First-principles data

Formula & Symmetry & System & Theory & Remark & Result \\
\hline
Ga2B2N3As & Imm2 & on the lattice of Al2B2N3As & r2SCAN+rVV10 & - & hole mass (harmonic mean over directions) 0.550 m_e \\
In4AlP4Sb & Imm2 & - & GFN1-xTB (tight binding) & without LO-TO splitting & highest zone-center phonon 368 cm-1 \\
VB4 & Immm & - & SCAN & - & density of states within about 0.2 eV of the Fermi level 0.317 states/eV per atom \\
Ta2Se3 & P2_1/m & ε_biax = +3% in the (001) plane & HISS & - & volume 20.8 Å³/atom \\